{"compound": "HgCdSTe", "space_group": "R3m", "system": "-0.75% biaxial strain in the (10-10) plane", "method": "LDA", "calculated E_gap [eV]": 0.00}
{"compound": "ordered Hf0.5Zr0.5SnSe4", "system": "2D slab, at the lattice parameters of HfZrSn2S8", "method": "r2SCAN+rVV10", "E_vac − E_VBM [eV]": 5.78}
{"compound": "ordered Zr0.5Ti0.5O2", "space_group": "Cmmm", "system": "(001) in-plane biaxial strain of +1%", "method": "PBEsol", "distance from Ti to its farthest first-shell neighbor [angstrom]": 1.992, "strain perpendicular to the (001) plane [%]": -0.647}
{"compound": "HfZr2SiO8", "space_group": "R-3m", "method": "r²SCAN", "remark": "doubtful: it includes the strain energy of another functional's geometry", "E_form [eV/atom]": -3.23}